formula & symmetry & system & theory & remark & result \\
\hline
orthorhombic SnAg$_3$ (100) & - & 7.3 Å thick film & DFT-PBE & - & mean nearest-neighbour (NN) spacing 2.977 Å; separation of the film's two opposite outermost atomic planes 5.111 Å; smallest interatomic separation 2.916 Å \\
ordered Sn$_{0.5}$Ge$_{0.5}$Se$_{0.5}$Te$_{0.5}$ & Pm, No. 6 & sheet, 1L & rev-vdW-DF2 & - & mean nearest-neighbour (NN) spacing 2.729 Å; height difference Δz between the highest and lowest atoms 8.732 Å; cell length a 4.197 Å; cell parameter along the b axis 4.593 Å \\
Co$_3$Ge$_2$ (11$\bar{2}$0) & P$\bar{6}$m2, No. 187 & 7.8 Å thick film & DFT-PBEsol & - & mean nearest-neighbour (NN) spacing 2.331 Å; separation of the film's two opposite outermost atomic planes 6.102 Å; smallest interatomic separation 2.221 Å \\
ordered Cd$_{0.4}$Zn$_{0.6}$S$_{0.6}$Se$_{0.4}$ (11$\bar{2}$0) & R3m, No. 160 & 5.9 Å thick film & DFT (LDA) & - & mean nearest-neighbour (NN) spacing 2.319 Å; separation of the film's two opposite outermost atomic planes 4.690 Å; smallest interatomic separation 2.217 Å \\
HgMnSSe (11$\bar{2}$0) & P3m1, No. 156 & 4.1 Å thick film & DFT-PBEsol & - & mean nearest-neighbour (NN) spacing 2.375 Å; separation of the film's two opposite outermost atomic planes 2.493 Å; smallest interatomic separation 2.297 Å \\
AlIn$_2$Sb$_3$ (11$\bar{2}$0) & P3m1, No. 156 & 4.5 Å thick film & DFT (LDA) & - & mean nearest-neighbour (NN) spacing 2.674 Å; separation of the film's two opposite outermost atomic planes 2.988 Å; smallest interatomic separation 2.595 Å \\
wurtzite GaN & P63mc & (11-20) surface, 11.1 Å film & DFT-PBEsol & - & mean nearest-neighbour (NN) spacing 1.906 Å; separation of the film's two opposite outermost atomic planes 9.580 Å; smallest interatomic separation 1.836 Å \\
TiNiSi & F-43m & (110) surface, 7.8 Å film & DFT-PBEsol & - & mean nearest-neighbour (NN) spacing 2.315 Å; separation of the film's two opposite outermost atomic planes 5.849 Å; smallest interatomic separation 2.278 Å \\
AlIn$_2$Sb$_2$As (010) & Imm2, No. 44 & 19.9 Å thick film & DFT-PBEsol & - & mean nearest-neighbour (NN) spacing 2.622 Å; separation of the film's two opposite outermost atomic planes 18.09 Å; smallest interatomic separation 2.538 Å \\
Ta2WMoN4 & Cm & (010) surface, 6.1 Å film & DFT-PBEsol & - & mean nearest-neighbour (NN) spacing 1.953 Å; separation of the film's two opposite outermost atomic planes 5.218 Å; smallest interatomic separation 1.900 Å \\
alpha-quartz GeO2 & P3221 & - & DFT-PBEsol & doubtful & mean nearest-neighbour (NN) spacing 1.752 Å; average distance between Ge and its 4 nearest neighbours 1.755 Å \\
titanium & - & (0001) film, thickness of about 12 Å, with substitution of the outermost Ti by In & DFT-PBEsol & - & mean nearest-neighbour (NN) spacing 2.836 Å; height difference Δz between the highest and lowest atoms 9.566 Å; substituent–host NN distance in the slab 3.048 Å \\
delafossite copper scandium oxide (10$\bar{1}$0) & R$\bar{3}$m, No. 166 & 4.6 Å thick film & DFT-PBEsol & - & mean nearest-neighbour (NN) spacing 1.877 Å; separation of the film's two opposite outermost atomic planes 5.536 Å; smallest interatomic separation 1.797 Å \\
NbTaTiC$_3$ (11$\bar{2}$0) & P3m1, No. 156 & 4.6 Å thick film & DFT (LDA) & - & mean nearest-neighbour (NN) spacing 2.119 Å; separation of the film's two opposite outermost atomic planes 3.171 Å; smallest interatomic separation 2.062 Å \\
NiCo$_2$Fe$_3$ (110) & P4/mmm, No. 123 & 6.1 Å thick film & DFT-PBE & - & mean nearest-neighbour (NN) spacing 2.410 Å; separation of the film's two opposite outermost atomic planes 4.178 Å; smallest interatomic separation 2.356 Å \\
Nb$_3$S$_3$TeSe$_2$ & - & sheet & DFT-PBEsol & - & mean nearest-neighbour (NN) spacing 2.517 Å; height difference Δz between the highest and lowest atoms 3.479 Å; cell length a 5.870 Å; average distance between Se and its 3 nearest neighbours 2.597 Å; average distance between Te and its 3 nearest neighbours 2.800 Å \\
orthorhombic magnesium germanium nitride (010) & - & 13.3 Å thick film & DFT-PBE & - & mean nearest-neighbour (NN) spacing 1.902 Å; separation of the film's two opposite outermost atomic planes 11.96 Å; smallest interatomic separation 1.758 Å \\
wurtzite cuprous chloride (10$\bar{1}$0) & - & 10.0 Å thick film & DFT-PBE & - & mean nearest-neighbour (NN) spacing 2.278 Å; separation of the film's two opposite outermost atomic planes 7.939 Å; smallest interatomic separation 2.255 Å \\
AlCo$_2$Ta (110) & P4/mmm, No. 123 & 9.8 Å thick film & DFT-PBEsol & - & mean nearest-neighbour (NN) spacing 2.483 Å; separation of the film's two opposite outermost atomic planes 8.164 Å; smallest interatomic separation 2.424 Å \\
ordered NbAs$_{0.5}$P$_{0.5}$ (010) & Pc, No. 7 & 4.8 Å thick film & DFT-PBE & - & mean nearest-neighbour (NN) spacing 2.534 Å; separation of the film's two opposite outermost atomic planes 4.094 Å; smallest interatomic separation 2.451 Å \\
ordered Sc$_{0.75}$Al$_{0.25}$N (11$\bar{2}$0) & R$\bar{3}$m, No. 166 & 6.2 Å thick film & DFT-r2SCAN & - & mean nearest-neighbour (NN) spacing 2.000 Å; separation of the film's two opposite outermost atomic planes 4.635 Å; smallest interatomic separation 1.874 Å \\
ordered Sn$_{0.5}$Si$_{0.5}$O$_2$ (010) & Cmmm, No. 65 & 9.7 Å thick film & DFT-r2SCAN & - & mean nearest-neighbour (NN) spacing 1.844 Å; separation of the film's two opposite outermost atomic planes 8.755 Å; smallest interatomic separation 1.719 Å \\
Ni$_2$FeMn (110) & Pmmm, No. 47 & 8.0 Å thick film & DFT-PBEsol & not the ground state & mean nearest-neighbour (NN) spacing 2.414 Å; separation of the film's two opposite outermost atomic planes 6.561 Å; smallest interatomic separation 2.389 Å \\
B$_4$N$_2$AsP (11$\bar{2}$0) & R3m, No. 160 & 4.5 Å thick film & DFT-PBE & - & mean nearest-neighbour (NN) spacing 1.624 Å; separation of the film's two opposite outermost atomic planes 3.888 Å; smallest interatomic separation 1.425 Å \\